Task: estimate the transition-state theory on rev-vdW-DF2//r2SCAN+rVV10 result for the reaction [C9H17N2]* + Ru(tmm)(CO)3 → [C9H17N2]Ru(tmm)(CO)2* + CO (Ru(tmm)(CO)3 = tricarbonyl(trimethylenemethane)ruthenium) at a full inhibitor layer of 1,3-diisopropylimidazol-2-ylidene (bound by IiPr + H* → C9H17N2*; 0.7 per nm²) on methylated amorphous SiO2 (a model of SiOCH), with 2.8 Si-CH3 and 1.4 OH per nm² (1.45 nm² cell, gas at 10 Pa) (remark: not checked against measurements; a higher saddle may lie on the way; an upper limit; from a constrained structure, not a true saddle; one patch of a glass that a learned potential made; the slab may have a lower form; with estimated vibrations).
Answer: Arrhenius activation energy of the reaction from the adsorbed state (250 °C) 2.52 eV, log10 of the rate constant of the reaction from the adsorbed state in s⁻¹ (250 °C) -11.2 and log10 of the reaction probability per collision (250 °C) -24.9

Task: estimate the transition-state theory on rev-vdW-DF2//r2SCAN+rVV10 result for the reaction Co(CO)3(NO) → O* + C3CoNO3* at a full inhibitor layer of aniline (bound by aniline → C6H6N* + ½ H2; 4.5 per nm²) on pristine TiN(100) (1.78 nm² cell, gas at 10 Pa) (remark: not checked against measurements; with estimated vibrations).
Answer: Arrhenius activation energy of the reaction from the adsorbed state (250 °C) 2.41 eV, log10 of the rate constant of the reaction from the adsorbed state in s⁻¹ (250 °C) -12.6, log10 of the reverse rate constant in s⁻¹ (250 °C) -2.2 and log10 of the reaction probability per collision (250 °C) -28.1

Q: What does transition-state theory on r2SCAN+rVV10 give for the reaction O-H* + GeCl4 → O-GeCl3* + HCl on amorphous HfO2 with 6.7 OH per nm² (1.19 nm² cell, gas at 10 Pa) (remark: this method missed its lab check on sticking probabilities; a higher saddle may lie on the way; one patch of a glass that a learned potential made; the saddle may be that of another motion)?
A: The Arrhenius activation energy of the reaction from the adsorbed state (250 °C) is 0.45 eV, the log10 of the prefactor of the reaction from the adsorbed state in s⁻¹ (250 °C) is 14.6, the log10 of the rate constant of the reaction from the adsorbed state in s⁻¹ (250 °C) is 10.2 and the log10 of the reaction probability per collision (250 °C) is 0.0.

Task: estimate the transition-state theory on r2SCAN+rVV10 result for the reaction [C2H3O2]* + CoCp2 → C5H5* + [C2H3O2]Co(C5H5)* (CoCp2 = bis(cyclopentadienyl)cobalt) at a full inhibitor layer of acetic acid (bound by AcOH → C2H3O2* + ½ H2; 7.6 per nm²) on clean Ru(0001) surface (1.57 nm² cell, gas at 10 Pa) (remark: not checked against measurements; from a constrained structure, not a true saddle; with estimated vibrations).
Answer: Arrhenius activation energy of the reaction from the adsorbed state (250 °C) 4.67 eV, log10 of the prefactor of the reaction from the adsorbed state in s⁻¹ (250 °C) 11.7, log10 of the rate constant of the reaction from the adsorbed state in s⁻¹ (250 °C) -33.3 and log10 of the reaction probability per collision (250 °C) -47.3

Task: estimate the transition-state theory on r2SCAN+rVV10 result for the reaction [C3H4F3S]* + HfCl4 → Cl* + [C3H4F3S]HfCl3 at a full inhibitor layer of CF3C2H4SH (bound by CF3C2H4SH → C3H4SF3* + ½ H2; 6.1 per nm²) on clean Cu(111) surface (1.48 nm² cell, gas at 10 Pa) (remark: not checked against measurements; a higher saddle may lie on the way; a surface atom is drawn up, over an unknown barrier; an inhibitor lifts off the surface, over an unknown barrier; from a constrained structure, not a true saddle; the products lie above the transition state; with estimated vibrations).
Answer: Arrhenius activation energy of the reaction from the adsorbed state (250 °C) 2.74 eV, log10 of the prefactor of the reaction from the adsorbed state in s⁻¹ (250 °C) 12.7, log10 of the rate constant of the reaction from the adsorbed state in s⁻¹ (250 °C) -13.7 and log10 of the reaction probability per collision (250 °C) -28.2

Task: estimate the transition-state theory on ωB97M-V//r2SCAN+rVV10 result for the reaction [C2H4S2]H* + Ru(EtCp)2 → [C2H4S2]Ru(EtCp)* + EtCpH (Ru(EtCp)2 = bis(ethylcyclopentadienyl)ruthenium) at a full inhibitor layer of 1,2-ethanedithiol (bound by ethanedithiol + NH2* → C2H5S2* + NH3; 3.4 per nm²) on a-Si3N4 with 4.3 NH2/nm² and 4.3 NH/nm² (1.16 nm² cell, gas at 10 Pa) (remark: not checked against measurements; crowded by its periodic images; its edge-sharing tetrahedra may be unusually reactive; one patch of a glass that a learned potential made; the reference layer relaxed to a lower form; the slab has a lower form; with estimated vibrations).
Answer: Arrhenius activation energy of the reaction from the adsorbed state (250 °C) 2.09 eV and log10 of the rate constant of the reaction from the adsorbed state in s⁻¹ (250 °C) -6.5

Q: What does transition-state theory on optB88-vdW//r2SCAN+rVV10 give for the reaction MoF6 → MoF5* + F* at a full inhibitor layer of ethanol (bound by EtOH → C2H5O* + ½ H2; 6.7 per nm²) on bare W(110) (1.48 nm² cell, gas at 10 Pa) (remark: not checked against measurements; from a constrained structure, not a true saddle; the adsorbed precursor is ionized, so this holds only at about one per cell; the rate leaves out the wait in a deeper state, so may be far too fast; the top may be a constrained point on the way into the layer; with estimated vibrations)?
A: The Arrhenius activation energy of the reaction from the adsorbed state (400 °C) is 0.85 eV and the log10 of the rate constant of the reaction from the adsorbed state in s⁻¹ (400 °C) is 5.9.

Q: What does transition-state theory on rev-vdW-DF2//r2SCAN+rVV10 give for the reaction Si-H* + Hf(OiPr)4 → Si-OiPr* + HfH(OiPr)3 (Hf(OiPr)4 = tetraisopropoxohafnium) on H/Si(100)-(2×1) at one H per dimer atom (2.36 nm² cell, gas at 10 Pa) (remark: this method missed its lab check on sticking probabilities)?
A: The Arrhenius activation energy of the reaction from the adsorbed state (250 °C) is 0.92 eV, the log10 of the rate constant of the reaction from the adsorbed state in s⁻¹ (250 °C) is 3.0, the log10 of the reverse rate constant in s⁻¹ (250 °C) is 7.4 and the log10 of the reaction probability per collision (250 °C) is -10.3.